Calculated properties

Within HSE06, a regular C-C bond with added H and OH near the interface of SiO2 on the polar faces of 4H-SiC (model 4) (1.1 Å into the 4H-SiC from interface 1, the Si face, (0001), of 4H-SiC against SiO2) (remark: one site in one model; the defect moves or rebonds away from this site; its depth differs with its charge) is found to have a total spin magnetic moment (q = -2) of 0.00 Bohr magnetons.